{"compound": "rhombohedral bismuth telluride", "space_group": "R3̄m, rhombohedral", "system": "interstitial Pt atom (Ptᵢ)", "method": "r2SCAN+rVV10 with HSE06 band edges", "remark": "a lower state may be missing; a further charge may be stable; this method missed its lab check", "single stable charge state of the dopant [e]": 0.00}